Computed values

With r2SCAN, we obtain for the Ge_{Al}–H_{i} center in α-Al2O3 (space group #167) (defect charge of -2) a Bader charge of Al (one atom 3.7 Å from the defect's centre) of 2.53 e and a Bader charge of O (one atom 4.2 Å from the defect's centre) of -1.68 e.